{"compound": "orthorhombic Ba2HgTe3", "space_group": "Pnma, no. 62", "method": "HSE06 hybrid DFT", "theoretical min. direct gap [eV]": 1.53}